melt-quenched amorphous InGaZnO4 (quench rate 3 K/ps), O atom (bonded to 1 In and 2 Ga; 2.32 Å from the defect) at an O vacancy (charge +2; the missing O was bonded to 2 In, 1 Ga and 1 Zn; nearest metals In at 2.3 Å, Zn at 2.4 Å, In at 2.4 Å, Ga at 2.7 Å and Zn at 3.2 Å)
functional: LAK on r2SCAN geometries
remark: such values missed their lab check; a learned potential made the glass
C_Q (e²qQ/h) of ¹⁷O: 5.19 MHz